Simulation summary

formula & space group & system & functional & remark & result \\
\hline
Pt$_{7}$Cu$_{5}$ & C2/m & (010) slab, 4.0 Å slab & DFT-HSE06 & - & calculated band gap 0.0 eV \\
zeta′-Au$_{5}$Sn & - & indium replacing tin (In$_\text{Sn}$), 1 of 4 replaced & DFT-r2SCAN & doubtful & substitution energy -0.5 eV \\
HfFe$_{6}$Ga$_{6}$ & Immm & neutral hafnium-on-gallium antisite defect (Hf$_\text{Ga}$) (site 1 of 3), 26-atom cell, chemical potentials of the pure elements & DFT-r2SCAN & - & defect formation energy -0.2 eV \\
Zn$_{4}$HfSnO$_{8}$ & P2/m & neutral oxygen vacancy defect (Vac$_\text{O}$) (next to 2 Hf and 2 Zn), 28-site supercell & DFT-r2SCAN & - & mean outward shift of the defect site's first shell of neighbours -0.169 Å; largest shift of a host atom 1.034 Å \\
Y$_{2}$InN & Cmcm & - & r²SCAN+D3(BJ) & - & density of states within about 0.2 eV of the Fermi level 0.668 states/eV per atom \\
ordered CdGeP$_{0.5}$Sb$_{1.5}$ & C2 & - & DFT-PBEsol & - & volume 29 Å³/atom \\
Ca$_{2}$ZrO$_{4}$ & Pbam & (100) slab, 11.4 Å slab & r²SCAN+D3(BJ)-ATM & - & surface energy 1.7 J/m2 \\
Co4PdNi & Amm2 & - & DFT-HSE06 & - & density of states within about 0.2 eV of the Fermi level 0.357 states/eV per atom; spin polarisation near the Fermi level -41.14 %; largest spin moment on one atom 2.199 μB \\